{"formula": "BaPb2S3", "sg": "Immm", "case": "neutral S vacancy", "xc": "r2SCAN+rVV10", "vacancy-induced change in total magnetic moment [μB]": 0.00}